## NbCu (Cmcm)
MACE-MPA-0 (machine-learned potential) results
bulk modulus B: 157 GPa

## MnFeF<sub>6</sub> (R-3)
GGA-PBEsol results
remark: not the ground state
bulk modulus B: 13 GPa

## Zr<sub>3</sub>PdCu<sub>2</sub>Al<sub>3</sub> (P-62m)
HSE06 hybrid DFT results
bulk modulus B: 134 GPa

## CsAg<sub>2</sub>Br<sub>3</sub> (Immm)
GGA-PBEsol results
bulk modulus B: 26 GPa

## Y<sub>2</sub>PdCuAl<sub>4</sub> (Amm2)
PET-MAD-S 1.6 (machine-learned potential) results
bulk modulus B: 84 GPa

## Sn<sub>2</sub>Si<sub>3</sub>Ge<sub>3</sub> (Pm)
GGA-PBEsol results
bulk modulus B: 66 GPa

## LuRh<sub>2</sub>PtB (P4/mmm)
GGA-PBEsol results
bulk modulus B: 212 GPa

## Na2BaSiS4 (I-42m)
GGA-PBEsol results
bulk modulus B: 36 GPa

## YNi3Al2 (Cmmm)
PET-OMat-S (machine-learned potential) results
bulk modulus B: 122 GPa

## La<sub>5</sub>Al (Cmmm)
GGA-PBEsol results
bulk modulus B: 29 GPa

## MnCoSi<sub>4</sub> (P4/mmm)
GGA-PBEsol results
bulk modulus B: 187 GPa

## YRuGa (P-62m)
GGA-PBEsol results
bulk modulus B: 126 GPa

## Mn<sub>2</sub>AlGe (I4mm)
GGA-PBEsol results
bulk modulus B: 168 GPa

## SrBaBr2 (R-3m)
GGA-PBEsol results
bulk modulus B: 17 GPa

## Ba<sub>4</sub>As<sub>9</sub>P<sub>3</sub> (P1)
GGA-PBEsol results
bulk modulus B: 38 GPa

## MgSc<sub>2</sub>Se<sub>4</sub> (I-42m)
GGA-PBEsol results
bulk modulus B: 23 GPa